Calculated properties

| Compound | Symmetry | System | Theory | Remark | Result |
|---|---|---|---|---|---|
| Gd3FeO6 | Cmc21 | - | r²SCAN | - | theoretical density 7.46 g/cm3; energy above the lowest-energy combination of other phases 0 meV atom⁻¹; cohesive energy 6.62 eV/atom |
| Nb3SeI3Br4 (0001) surface | P3m1, no. 156 | - | HSE06, as a correction to r2SCAN+rVV10 | from the mean of two unlike faces | ionization potential from the HSE06 hybrid functional 5.80 eV; HSE06 electron affinity 4.31 eV |
| CuLaSrSe3 | Pnma, no. 62 | - | a search for surface states (r2SCAN) | may differ on a face or cut of like energy | surface band gap (semilocal DFT) 1.22 eV |
| Ni2EuSb2 (116) surface | I4/mmm, no. 139 | - | r2SCAN+rVV10 | - | surface energy per unit area 0.93 J m-2 |
| Zn2Pd3Mg3 | Immm, no. 71 | - | r²SCAN | - | bulk elastic modulus 102 GPa |
| W4HfO12 | I4/mmm, no. 139 | - | r2SCAN+U | - | E_form -2.32 eV/atom |
| Ni5B2 | C2/c | interstitial In | r²SCAN | - | volume change on inserting one In atom 22.3 Å3; difference in total cell magnetic moment (with minus without one interstitial In atom) 0.00 μ_B |
| Al2CdAu7 (110) surface | I4/mmm, no. 139 | - | r²SCAN | - | surface energy per unit area 0.87 J m-2 |
| PbSb4Te7 | P-3m1, no. 164 | - | the study of doping limits (r2SCAN+rVV10, against HSE06's band edges) | - | n-type dopability limit below the conduction-band minimum (CBM) 0.383 eV; p-type doping limit relative to the valence band maximum -0.12 eV |
| Pd2BiTe3 (001) surface | P2_1, no. 4 | - | r²SCAN | - | surface energy per unit area 0.32 J m-2 |
| InVTi2 | Cmcm, no. 63 | - | r²SCAN | the magnetic order is undecided | highest magnetic moment on any atom 1.91 μ_B; volume magnetization μ0M 0.00 T; abs(P(EF)) 0.00 %; ferromagnetic stabilization energy relative to the lowest competing magnetic order -3 meV per magnetic atom |
| SnRe2Ti3 | P4/mmm, no. 123 | - | r²SCAN | - | theoretical density 10.86 g/cm3; energy above the lowest-energy combination of other phases 1 meV atom⁻¹; cohesive energy 5.77 eV/atom; density of states at the Fermi level 0.23 per eV per atom |
| Co3Ca2O8 (22-1) surface | C2/m, no. 12 | - | r²SCAN | - | surface energy per unit area 1.07 J m-2 |
| MgCu2SiS4 | Pmn2_1, no. 31 | - | r²SCAN | - | bulk elastic modulus 80 GPa |
| VIr6Sc17O36 | P1, no. 1 | - | r²SCAN | the magnetic order is undecided | highest magnetic moment on any atom 1.51 μ_B; volume magnetization μ0M 0.03 T; ferromagnetic stabilization energy relative to the lowest competing magnetic order 0.0 meV per magnetic atom |
| Sr2DyRuO6 | C2/m | - | r2SCAN+rVV10 | - | energy separation to the next conduction band at the CBM 0.56 eV; minimum splitting between the top two valence bands near the VBM 0.16 eV; smallest principal effective mass of holes 2.49 m0; highest hole effective mass in any crystal direction 5.73 m0; depth of the highest opposite-spin valence state below the valence band maximum 0.00 eV; energy separation to the next band at the valence band maximum 0.29 eV |